initially clean Ru(10-10) after adsorption of 26.2 O atoms per nm² (0.92 nm² cell) was studied in r2SCAN+rVV10 (remark: a rebuilt layer, which a real surface needn't reach; from a provisional projection; r2SCAN+rVV10's magnetism here may be an artefact), where its mean ICOHP of the intact Ru–Ru back bonds before modification, for surface Ru bonded to 1 O of the added atoms equals -1.43 eV and its mean ICOHP of the intact Ru–Ru back bonds after modification, for surface Ru bonded to 1 added O equals -1.55 eV.
Within r2SCAN+rVV10, RuAl (110) surface, bare before adsorption, with 1.0 × 10¹⁴ Cl atoms/cm² adsorbed (1.00 nm² cell) (remark: from a provisional projection; r2SCAN+rVV10's magnetism here may be an artefact) is found to have an average Al-Ru back-bond ICOHP before surface modification (bonds that stay intact, surface Al that receives 1 added Cl) of -1.89 eV and a mean ICOHP of remaining aluminum–ruthenium back bonds after the modification at surface Al attached to 1 added Cl of -1.72 eV.